Calculations on a lanthanum atom occupying a zirconium lattice site (La_Zr) in HfZrO4 (space group No. 7) (net spin 2 μB at charge +1 and 1 μB at charge 0) with HISS (remark: the same atoms are lower as another defect) yield a mass-weighted displacement ΔQ between the charge states (+1/0) of 3.07 amu^½ Å and a largest displacement of an atom between the charge states (+1/0) of 0.17 Å.

Calculations on HCOOH on clean hexagonal La2O3(0001) (coverage 0.83 per nm², intact) with rev-vdW-DF2//r2SCAN+rVV10 (remark: at best metastable, as a reacted form is lower in r2SCAN+rVV10; a bond of the surface opens) yield an adsorption energy (negative if bound) of -0.81 eV.

With HSE06-D3(BJ)//r2SCAN+rVV10, we obtain for the reaction O-Ti(OEt)3* + H2O → O-Ti(OH)(OEt)2* + EtOH (co-reactant's ligand exchange; following O-H* + Ti(OEt)4 → O-Ti(OEt)3* + EtOH; the grafted Ti is bonded to one O of the surface) on α-cristobalite SiO2(101) with a single-silanol density of 4.9 nm⁻² (1.63 nm² cell) (remark: r2SCAN+rVV10 missed its lab check on barriers) an activation barrier (from the adsorbed state) of 0.41 eV, a transition-state energy (relative to the separated reactants) of -0.27 eV, a reverse barrier (from the adsorbed products) of 0.27 eV and an overall barrier (largest rise from any state to a later one, desorption included) of 0.99 eV.

With PBEsol, we obtain for interstitial O at the (10-11) twin boundary in WC-type TaN (one solute atom per 0.90 nm²) (remark: not checked against measurements) a segregation energy from an interstitial site in bulk TaN (negative if bound) (most stable site) of -3.22 eV.

With r²SCAN, we obtain for an O atom (bonded to 4 In; 3.39 Å from the defect) at an O vacancy holding one H (charge +1; as H on metal; the missing O was bonded to 1 In, 2 Ga and 1 Zn; nearest metals Ga at 1.8 Å, Zn at 1.8 Å, In at 2.2 Å, Ga at 2.9 Å and In at 3.7 Å) in non-crystalline In–Ga–Zn oxide with [In]:[Ga]:[Zn] = 2:1:1 (remark: not checked against measurements; a learned potential made the glass; without the cell's charged background, about 0.2 eV higher per unit of positive charge; with the core hole its sign may differ) an initial-state O 1s binding-energy shift (relative to its element's mean in the defect-free film) of 0.10 eV and an initial-state O 1s binding-energy shift (relative to the same atom without the defect) of 0.12 eV.

Calculations on gaseous Mg(EtCp)(NH2) (name: amido(ethylcyclopentadienyl)magnesium) with G0W0@ωB97X-D3(BJ)//ωB97X-D3(BJ) (remark: not checked against measurements) yield a binding energy of occupied level 14 (counted from the highest, with levels of like energy grouped) of 17.6 eV, a binding energy of occupied level 15 (counted from the highest, with levels of like energy grouped) of 18.0 eV, a binding energy of occupied level 16 (counted from the highest, with levels of like energy grouped) of 20.4 eV, a binding energy of occupied level 17 (counted from the highest, with levels of like energy grouped) of 22.3 eV, a binding energy of occupied level 18 (counted from the highest, with levels of like energy grouped) of 24.6 eV and a binding energy of occupied level 19 (counted from the highest, with levels of like energy grouped) of 24.7 eV.

With HSE06 (partly with r2SCAN force constants) + T-matrix and Boltzmann transport, we obtain for an yttrium atom occupying an indium lattice site (Y_In) in bixbyite In2O3 (C2-symmetric In site, charge +2, no free-carrier scattering, 1e20 defects/cm³) (remark: the same calculation in r2SCAN missed its lab check on dopants that give free carriers; the defect's scattering is probably a little low) a lattice thermal conductivity at 300 K (free paths limited by boundaries to 20 nm) of 3.39 W/(m K), a lattice thermal conductivity at 300 K (free paths limited by boundaries to 100 nm) of 5.41 W/(m K) and a lattice thermal conductivity at 300 K (free paths limited by boundaries to 1000 nm) of 8.90 W/(m K).

Calculations on a (110)-oriented BaTiO3/BaZrO3 perovskite superlattice (1 and 1 cation planes in turn, stress-free, space group P4mm, pseudocubic axes a ≤ b, single domain at 0 K and fixed strain) with PBEsol (remark: the same calculation in r2SCAN+rVV10 missed its lab check; the cell is polar, so this may be a frozen ferroelectric's response) yield a permittivity between fields of ±1 MV/cm (normal to the layers) of 68.5, a polarization induced by 1 MV/cm (normal to the layers) of 5.98 μC/cm² and an energy density stored at 1 MV/cm (normal to the layers) of 2.97 J/cm³.